crystal	system	theory	remark	result
dehydrated a-SiO₂ surface carrying free OH groups (1.4 per nm²) alongside strained, exposed Si atoms	C atom (in C4H12NSi; bonded to 3 H and C; one of 2 alike) of reacted SiH2(NEt2)2 (split into C4H12NSi (on O) and C4H10N (on Si)), coverage 0.69 per nm²	PBEsol ΔSCF on r²SCAN+rVV10 geometries	not checked against measurements; one small patch, and a learned potential made the glass; the surface is metastable, as it has a lower form; other products may be lower	core-level C 1s binding-energy shift (relative to C bonded to 3 H and C in gaseous SiH2(NEt2)2) 0.22 eV
amorphous Al2O3 with 7.2 OH per nm²	C atom (bonded to 2 H, C and N; one of 2 alike) of intact adsorbed trimethyl(pyrrolidino)silane, coverage 0.90 per nm²	HSE06 ΔSCF on r²SCAN+rVV10 geometries	not checked against measurements; one small patch, and a learned potential made the glass; the surface is metastable, as it has a lower form; a bond of the surface opens	core-level C 1s binding-energy shift (relative to C bonded to 2 H, N and C in gaseous SiMe3(NC4H8)) 0.14 eV
Ru(0001), with a quarter layer of O in hcp hollows (2×2)	C atom (bonded to 2 H and C, and to Ru of the surface; one of 2 alike) of intact adsorbed C2H4, coverage 0.99 per nm²	PBEsol ΔSCF on r²SCAN+rVV10 geometries	not checked against measurements	C 1s binding energy shift with respect to C bound to 2 H and another C in gaseous C₂H₄ (adsorbate-free surface's work function added) -2.04 eV
Si(100)-(2×1) with one OH and one H coadsorbed on each dimer in a non-alternating arrangement along the row	C atom (in C12H33HfN4; bonded to 2 H, N and C; C-N 1.45 Å, C-C 1.53 Å; one of 3 alike) of reacted Hf(NEtMe)4 (turned into C12H33HfN4 (with H from the slab, on O)), coverage 0.42 per nm²	PBEsol ΔSCF on r²SCAN+rVV10 geometries	not checked against measurements; other products may be lower	ΔBE(C 1s) vs. gas-phase TEMAHf (reference C bonded to 2 H, N and C) -0.58 eV